DFT results

KLiZnTe2 [C2/m], (100) surface, 12.0 Å film by r2SCAN meta-GGA => ionization potential 4.4 eV
BaPt2In [P63/mmc] by r2SCAN+SOC (remark: doubtful: it includes the strain energy of another functional's geometry) => heat of formation -0.7 eV atom⁻¹
tetragonal TlFr₄Br₅ [No. 79], (110) slab, 16.0 Å slab by MS0 => ionization potential 5.0 eV
rhombohedral Cs₂BrClF₁₂ [No. 148] by DFT-LDA (remark: doubtful) => electron band mass 3.62 m_e